{"formula": "Cu3KRb2Cl6", "sg": "#12", "xc": "DFT-PBEsol", "average volume per atom [Å^3/atom]": 38.1}
{"formula": "Ta2ZrHfGe2", "sg": "#107", "xc": "DFT-r2SCAN", "average volume per atom [Å^3/atom]": 18.4}
{"formula": "Ru3NbTaTi", "sg": "#99", "xc": "DFT-PBEsol", "average volume per atom [Å^3/atom]": 15.1}
{"formula": "Sc2TiRu3Si3", "sg": "Amm2", "xc": "LAK", "average volume per atom [Å^3/atom]": 15.3}